| Compound | Symmetry | System | Method | Remark | Result |
|---|---|---|---|---|---|
| gaseous Ga(iPr) | - | name: isopropylgallium | binary-encounter-Bethe (BEB) theory on Hartree-Fock orbitals with an ωB97M-V threshold | not checked against measurements | total electron impact ionisation cross-section at 50 eV 11.5 Å²; total electron impact ionisation cross-section at 70 eV 12.0 Å²; total electron impact ionisation cross-section at 100 eV 11.5 Å²; total electron impact ionisation cross-section at 200 eV 9.06 Å²; total electron impact ionisation cross-section at 500 eV 5.41 Å²; total electron impact ionisation cross-section at 1000 eV 3.35 Å² |
| the reaction Co(CO)3(NO)* → Co(CO)3* + NO* on Si-terminated CoSi2(111) precovered with 16.1 Si per nm² | - | 1.12 nm² cell | RPBE//rev-vdW-DF2 | the reactant is unbound in this method, so this means little | activation barrier relative to the adsorbed reactant 0.88 eV |
| thermal ALD of Rh on Rh(211) from Rh(CH2CHCH2)3, then O2, then H2 | - | doses: 10 Pa for 2 s then 100 Pa for 10 s then 100 Pa for 10 s, with 5 s purges | a mean-field microkinetic model on r2SCAN+rVV10//rev-vdW-DF2 (worse than guessing on published processes) | this model missed its lab check; every site acts as a step edge in the model; the precursor already loosens a ligand as it lands; the model has no sink for the precursor's carbon, so any that stays limits growth; saturation is unsure, as dense layers rebuild the surface; the slab's lower magnetic state isn't used; self-limited growth; the cycles swing, perhaps falsely, and their mean is taken | net per-cycle Rh growth at 200 °C 1.4 atoms/nm² |
| a-Ga-Zn-O (cation ratio Ga:Zn = 1:2) | - | Zn atom (neighbours O at 1.92, 1.93 and 1.93 Å; nearest metal Zn at 2.91 Å; 2.05 Å from the defect) at an O vacancy (charge +1; the missing O was bonded to 4 Zn; nearest metals Zn at 1.8 Å, Zn at 2.0 Å, Zn at 2.1 Å, Ga at 2.9 Å and Zn at 3.0 Å) | LAK on r2SCAN geometries | a learned potential made the glass; this form is never the stable one in HSE06 | s-orbital spin population in the atom's PAW sphere 0.010 electrons; spin-up minus spin-down p occupancy of the atom's PAW sphere 0.015 electrons; atomic d spin population ρd within the PAW radius 0.008 electrons |
| amorphous In-Ga-Zn oxide (In:Ga:Zn = 1:3:2) | - | O atom (bonded to 2 Ga and 1 Zn; 3.46 Å from the defect) at interstitial H (charge -1; as H on metal; nearest metals Zn at 1.8 Å, In at 1.8 Å, Ga at 2.6 Å, Zn at 2.9 Å and Zn at 3.0 Å) | r2SCAN meta-GGA | not checked against measurements; a learned potential made the glass; usually not the lowest form at this charge; without the cell's charged background, about 0.2 eV higher per unit of positive charge; with the core hole its sign may differ | initial-state O 1s core-level binding energy shift relative to the O average in the defect-free film -0.57 eV; O 1s BE shift (initial state only, same atom, defective minus pristine) -0.01 eV |
| zincblende Si₀.₅Ge₀.₅ | F-43m | O–P complex (Oᵢ–P_Ge), chemically ordered alloy, defect charge -1 | r2SCAN meta-GGA | such values missed their lab check; one k-point can split like atoms by about 0.3 eV | initial-state Ge 2p core-level binding-energy shift relative to the perfect crystal, averaged over 4 atoms 3.3 Å from the defect center -0.52 eV; initial-state Ge 2p core-level binding-energy shift relative to the perfect crystal, averaged over 2 atoms 3.8 Å from the defect center -0.46 eV; initial-state Ge 2p BE shift vs. pristine bulk (one atom, 4.5 Å from defect center) -0.28 eV; initial-state Ge 2p BE shift vs. pristine bulk (one atom, 4.7 Å from defect center) -0.15 eV |
| 2H-WSe2 | P63/mmc | P on W's site | DD-RSH-CAM | a charge may not be stable; this method missed its lab check on levels | zero-phonon energy for electron capture at a centre of charge 0 0.99 eV; relaxation energy for electron capture in charge state 0 0.04 eV; luminescence peak if a centre of charge 0 captures an electron radiatively 0.95 eV; FWHM at 300 K of the luminescence from electron capture by a centre of charge 0 0.11 eV |
| OH-terminated amorphous SiO₂ (4.1 OH nm⁻²) | - | C atom (in C9H24HfN3; bonded to 2 H, N and C; one of 3 alike) of the adsorbed product of the step O-H* + Hf(NEtMe)4 → O-Hf(NEtMe)3* + HNEtMe, adsorbate coverage of 0.69 per nm² | HSE06 ΔSCF on r2SCAN+rVV10 geometries | not checked against measurements; one small patch, and a learned potential made the glass; the surface is metastable, as it has a lower form; the product may have lower forms | XPS chemical shift of C 1s vs. C bonded to 2 H, N and C in Hf(NEtMe)4(g) 0.31 eV |
| O vacancy with 2 N in place of 2 O beside it near the interface of amorphous Al₂O₃ on amorphous InGaZnO₄ | - | 1.5 Å into the a-InGaZnO₄ from interface 1 | HSE06 hybrid DFT | one site in one model; this method missed its lab check | A_iso(14N) of the atom with the highest spin population, q = +1 30.4 MHz |
| gas-phase dissociative electron attachment e⁻ + NiCpH → NiCp + H⁻ | - | - | PBE0-D3(BJ)//ωB97X-D3(BJ) | not checked against measurements | 0 K thermochemical threshold energy 2.22 eV |
| rutile SnO₂ | - | Ti-for-Sn substitution (Ti_Sn), charge +1, spin 1/2, about C2v symmetry, nucleus: Sn with 6 O at 2.05 to 2.10 Å, 4.76 Å from the atom with the most spin | HSE06 hybrid DFT | the isotropic part lacks core polarization | smallest-magnitude ¹¹⁹Sn A-tensor principal component 10.3 MHz; A(¹¹⁹Sn) principal value (middle in magnitude) 10.3 MHz; largest-magnitude principal value of the ¹¹⁹Sn hyperfine tensor 11.5 MHz |
| the 180° domain wall on (10-10) in wurtzite Ga0.870B0.130N | - | the zigzag inversion boundary IDB*, one random arrangement of 216 sites | PBEsol on r2SCAN+rVV10 geometries | not checked against measurements | domain wall formation energy per unit area 321 mJ/m²; mean energy barrier for one-step propagation of a planar domain wall 592 mJ/m² |
| gas-phase reaction MoH2Cp2 → MoHCp2 + H | - | - | CCSD(T)//PBE0-D3(BJ) | not checked against measurements | molar reaction enthalpy at 298 K 288.8 kJ/mol |
| amorphous mixed oxide of indium, gallium and zinc in the atomic proportions 10:1:1 | - | In atom (bonded to 6 O; 3.26 Å from the defect) at interstitial H (charge -1; as H on metal; nearest metals Zn at 1.8 Å, In at 2.0 Å, In at 2.1 Å, Zn at 3.2 Å and In at 3.3 Å) | r2SCAN meta-GGA | not checked against measurements; a learned potential made the glass; usually not the lowest form at this charge; without the cell's charged background, about 0.2 eV higher per unit of positive charge; with the core hole its sign may differ | initial-state In 1s core-level binding energy shift relative to the In average in the defect-free film -0.26 eV; In 1s BE shift (initial state only, same atom, defective minus pristine) -0.08 eV |
| gaseous LaCp2 | - | name: bis(cyclopentadienyl)lanthanum | ωB97M-V//ωB97X-D3(BJ) | not checked against measurements; a ground state's spin is unsure; spin-contaminated | adiabatic electron affinity (AEA) 0.39 eV |
| Al | Fm-3m | H interstitial (Hᵢ) | PBEsol + defect scattering theory | - | specific residual resistivity (dilute limit) 0.677 μΩ cm per at.% |